Simulation summary

RaRuO3 (Pm-3m)
functional: DFT (r2SCAN)
bulk modulus K: 163 GPa

TaMn2Fe6 (R-3)
functional: DFT (r2SCAN)
bulk modulus K: 141 GPa